* SO2 (P21), at a pressure of 3 GPa: vdW-DF-C09 wavenumber of the lowest-lying optical phonon at the Brillouin zone centre (negative if imaginary) 92.89 cm⁻¹
* SnIn2Sb (R3m): MACE-MPA-0 (machine-learned potential) wavenumber of the lowest-lying optical phonon at the Brillouin zone centre (negative if imaginary) 51.84 cm⁻¹
* Ir2CaSiP (I4mm): PBEsol wavenumber of the lowest-lying optical phonon at the Brillouin zone centre (negative if imaginary) 102.0 cm⁻¹, e-ph resistivity at 300 K (I ∥ ab) 21.22 uOhm cm, e-ph resistivity at 300 K (I ∥ c) 12.64 uOhm cm, electron-phonon mass enhancement parameter λ 0.251, electron mean free path at 300 K 11.77 nm
* PbCo2La2Si (P4mm): HSE06 wavenumber of the lowest-lying optical phonon at the Brillouin zone centre (negative if imaginary) 87.08 cm⁻¹